HSEsol predicts that ordered PbS0.25Se0.75 in P4/mmm, tetragonal has a theoretical direct gap Eg,dir of 0.597 eV.
HSE06+D3 gives C10H10Cl2HgN6O2 in P-1, triclinic (at 1.5 GPa) a theoretical direct gap Eg,dir of 3.476 eV.
DFT (PBEsol) gives Mg2Cd2S3Se in R3m, rhombohedral a theoretical direct gap Eg,dir of 1.232 eV.
HSE06 hybrid DFT gives K2SnSeTe in P21/m, monoclinic (uniaxial [010] strain of +2.25%, laterally clamped) a theoretical direct gap Eg,dir of 1.533 eV, a ΔE vs. the undeformed cell of 1.969 meV/atom and a uniaxial stress σ (positive in tension) of 0.748 GPa.
GW (G0W0 from r²SCAN) predicts that GeI3 in R-3, rhombohedral ((10-10) in-plane biaxial strain of -1.5%) has a theoretical direct gap Eg,dir of 3.974 eV.
TASK gives CaPtO3 in Cmcm (+1.5% shear strain between [100] and [010]) a theoretical direct gap Eg,dir of 1.808 eV.
GW (G0W0 from HSE06) predicts that Ti2SnPtS8 in P3m1, trigonal has a theoretical direct gap Eg,dir of 1.459 eV.
DFT-LDA gives Ne in Fm-3m, cubic (at 4 GPa) a theoretical direct gap Eg,dir of 12.62 eV. In experiments on Ne (solid, Fm-3m) at ambient pressure, the band gap is 21.5 eV (solid).
HSE06 hybrid DFT gives InAl4NSb4 in I-4, tetragonal (at 1 GPa) a theoretical direct gap Eg,dir of 1.418 eV, a G_Hill of 37.28 GPa, an aggregate Young's modulus Y (VRH) of 96.00 GPa, an elastic stiffness c11 of 116.9 GPa, an elastic stiffness c12 of 49.77 GPa and an elastic stiffness c13 of 59.47 GPa.
HSE06+D3(BJ) gives AsOF in P21, monoclinic (starting from the P21 structure) a theoretical direct gap Eg,dir of 5.750 eV.
HISS predicts that Cd3PbSe2Te2 in Fmm2, orthorhombic has a theoretical direct gap Eg,dir of 2.497 eV and a hole effective mass (harmonic mean over directions) of 0.722 m0.
optB86b-vdW gives InScZnO4 in R3m, rhombohedral ((0001) in-plane biaxial strain of +2%, no out-of-plane cell relaxation) a theoretical direct gap Eg,dir of 1.676 eV.